Within DFT-PBEsol, NaAu3ZrTe4 (space group Imm2) is found to have a CBM effective mass of 0.10 m0.
Within vdW-DF2, SrNi3B (space group Imma) is found to have a N(E) within ~0.2 eV of E<sub>F</sub> of 0.458 states/eV per atom.
Within DFT-HSE06, wurtzite cadmium monosulfide (uniaxially strained by +1% along [1-100]) is found to have a calculated band gap of 2.17 eV. When unstrained CdS (P63mc) is measured, the band gap is 2.4 eV (bulk).
trigonal VSeTe (space group P-3m1) (lattice parameters set to MoSeTe values) was studied in HSE06+D3(BJ), where its calculated band gap equals 0.00 eV.
monoclinic La-Ir-Rh-Au compound La<sub>4</sub>IrRh<sub>3</sub>Au<sub>2</sub> (space group Cm) was studied in DFT-r2SCAN, where its N(E) within ~0.2 eV of E<sub>F</sub> equals 0.661 states/eV per atom.
Within PBEsol+DMFT, monoclinic Cr-Pt compound CrPt<sub>2</sub> (space group Cm) is found to have a calculated band gap of 0.00 eV.
Within DFT-PBEsol, orthorhombic Li<sub>3</sub>NbS<sub>2</sub>Se<sub>2</sub> (space group Cmm2) (+0.8% biaxial strain parallel to (100)) is found to have a strain energy of 0.131 meV/atom and a mean in-plane stress σ<sub>∥</sub> (positive = tensile) of 0.160 GPa.
Within DFT-r2SCAN, rhombohedral Cu<sub>3</sub>VSSe<sub>3</sub> (space group R3m) is found to have a bulk modulus B<sub>0</sub> of 42 GPa.
monoclinic Mg-Ir-Ga compound Mg<sub>2</sub>Ir<sub>2</sub>Ga<sub>3</sub> (space group C2/m) (-2.4% biaxial strain parallel to (001)) was studied in PET-OMat-S (machine-learned potential), where its average volume per atom equals 17.0 Å^3/atom.
tetragonal Mg-Nb-Sc compound Mg<sub>2</sub>Nb<sub>2</sub>Sc (space group I4/mmm) was studied in DFT-PBEsol (remark: without LO-TO splitting), where its highest optical phonon frequency at Γ equals 249 cm-1.
orthorhombic Ba-Ag-Pd compound BaAg<sub>2</sub>Pd (space group Cmcm) (+1.6% biaxial strain parallel to (100)) was studied in DFT-r2SCAN, where its average volume per atom equals 25.4 Å^3/atom.
Within DFT-r2SCAN, cubic Hf-Mn-Co-Rh compound HfMnCoRh (space group F-43m) is found to have a Debye temperature derived from elastic moduli of 338.9 K.
Within DFT-PBEsol, orthorhombic Yb<sub>4</sub>SiSe<sub>3</sub> (space group Cmmm) is found to have an energy difference ΔE with respect to the I4/mmm ordered configuration of -0.910 meV/atom.
Within PBEsol+DMFT, tetragonal Sc-Fe-Co compound Sc<sub>2</sub>FeCo (space group P4/mmm) is found to have a maximum PM-phase persistent d-shell moment of 0.610 Bohr magnetons, a largest instantaneous d-shell moment m<sub>inst</sub> of 1.769 Bohr magnetons and a quasiparticle mass enhancement of 1.591.
trigonal Sn<sub>3</sub>As<sub>2</sub>Se<sub>6</sub> (space group P-31m) (lattice parameters set to Sn<sub>3</sub>Sb<sub>2</sub>Se<sub>6</sub> values) was studied in DFT-r2SCAN, where its mean nearest-neighbor separation equals 2.855 angstrom and its mean distance between the arsenic site and the 6 closest atoms equals 2.784 angstrom.
Within HSE06+D3(BJ), WReS2Te2 (space group Cm) (at 4 GPa) is found to have a calculated band gap of 0.00 eV.
Nb3B4 (space group Immm) (+1.2% uniaxial strain along [100]) was studied in PET-OMat-S (machine-learned potential), where its strain energy equals 2.172 meV/atom and its σ (uniaxial, tension positive) equals 5.538 GPa.
tetragonal Mg-Zr-Pt compound MgZr<sub>2</sub>Pt<sub>9</sub> (space group P4/mmm) (-1% biaxial strain parallel to (110)) was studied in DFT-r2SCAN, where its N(E) within ~0.4 eV of E<sub>F</sub> equals 0.503 states/eV per atom, its strain energy equals 3.853 meV/atom and its mean in-plane stress σ<sub>∥</sub> (positive = tensile) equals -3.961 GPa.
Within DFT-r2SCAN, rhombohedral Ga<sub>7</sub>AlAs<sub>2</sub>Sb<sub>6</sub> (space group R3m) is found to have an E<sub>f</sub> of -0.27 eV per atom.
Within DFT-HSE06, RbK4CuBi2 (space group R-3m) is found to have a calculated lowest direct bandgap of 1.002 eV, a VRH shear modulus G of 3.92 GPa, an aggregate Young's modulus Y (VRH) of 10.79 GPa, an elastic stiffness coefficient c<sub>11</sub> of 29.16 GPa, an elastic stiffness coefficient c<sub>12</sub> of 11.00 GPa and an elastic stiffness coefficient c<sub>13</sub> of 3.62 GPa.
monoclinic Sr<sub>3</sub>MoO<sub>6</sub> (strontium molybdenum oxide) (space group P2<sub>1</sub>/c) (under an applied pressure of 2 GPa) was studied in DFT-PBEsol, where its average volume per atom equals 14.2 Å^3/atom.
Within DFT-PBEsol, cubic Ni-Sn compound Ni<sub>7</sub>Sn (space group Fm-3m) (under an applied pressure of 3 GPa) is found to have an average volume per atom of 11.3 Å^3/atom.
Within DFT (LDA), tetragonal Zr<sub>3</sub>HfCN<sub>3</sub> (space group P4/mmm) is found to have a N(E) within ~0.2 eV of E<sub>F</sub> of 0.290 states/eV per atom.
Within DFT-r2SCAN, monoclinic SiGe<sub>5</sub>N<sub>8</sub> (space group Pm) ([001], [010] shear strain component = +5.4%) is found to have a strain energy of 8.479 meV/atom and a τ<sub>shear</sub> of 4.157 GPa.